Computed values

When Al5BN6 (space group P3m1) is calculated with PET-OMAD-S (machine-learned potential), the atomic volume is 9.8 Å3/atom.